Calculated properties

HfTiSi2O8 (space group I-4m2, no. 119) / PBEsol+U (remark: doubtful: it includes the strain energy of another functional's geometry) / energy of mixing from HfSiO4 and TiSiO4 in the I41/amd structure: 11.79 meV/atom